DFT results

formula & symmetry & case & experiment & functional & remark & result \\
\hline
Ga2Al3P4As & Imm2 & +1.2% biaxial strain in the (010) plane & - & DFT (LDA) & - & calculated lowest direct bandgap 1.331 eV \\
AuC2N3 & Cmcm, #63 & (001)-plane biaxial strain: -1.2% & - & evGW@r²SCAN & - & calculated lowest direct bandgap 4.739 eV \\
wurtzite-derived Mg2PN3 & - & (100)-plane biaxial strain: -2% & - & hybrid DFT (HSE06) & - & calculated lowest direct bandgap 5.860 eV \\
ZrTiSnS6 & Cm, #8 & - & - & DD-r²SCANH & - & calculated lowest direct bandgap 1.571 eV \\
Sc2InN3 & Immm, #71 & +1% strain applied along the [100] axis & - & hybrid DFT (HSE06) & - & calculated lowest direct bandgap 2.883 eV \\
KGaSe2 & C2/c, #15 & (001)-plane biaxial strain: +0.8% & - & hybrid DFT (HSE06) & - & calculated lowest direct bandgap 3.432 eV \\
MgHfIrAl & F-43m, #216 & - & - & B3PW91 & - & calculated lowest direct bandgap 2.398 eV; median of the optical transition energies 4.593 eV \\
ordered Hf0.75Zr0.25S2 & P2/m, #10 & - & - & hybrid DFT (HSE06) & - & calculated lowest direct bandgap 1.326 eV \\
stannite Cu2ZnSiTe4 & I-42m, #121 & (100)-plane biaxial strain: +1.2% & unstrained Cu2ZnSiTe4 (stannite, I-42m): band gap = 1.47 eV (300 K, direct) & hybrid DFT (HSE06) & - & calculated lowest direct bandgap 1.102 eV \\
Sr2Li2HfSe5 & C2/m, #12 & (001)-plane biaxial strain: -1% & - & BEEF-vdW & doubtful: the cell may not be fully relaxed & calculated lowest direct bandgap 1.099 eV \\
Sr2SH2 & P-3m1 & - & - & AM05 & - & calculated lowest direct bandgap 3.003 eV \\
Sc2ZnSnO6 & R3, #146 & +2% strain applied along the [0001] axis & - & GW (G0W0 from r²SCAN) & - & calculated lowest direct bandgap 5.065 eV \\
BaSrMgB2S6 & Cm, #8 & (100)-plane biaxial strain: +2% & - & BLYP+D3(BJ) & - & calculated lowest direct bandgap 1.793 eV \\
Li3MoO3F3 & R3 & at 6 GPa & - & TASK & - & calculated lowest direct bandgap 5.111 eV \\
ordered Ge0.25Sn0.5Si0.25O2 & Cmm2, #35 & - & - & hybrid DFT (HSE06) & - & calculated lowest direct bandgap 3.432 eV \\
NaC2O2 & C2/m, #12 & - & - & GW (G0W0 from PBEsol) & - & calculated lowest direct bandgap 5.106 eV \\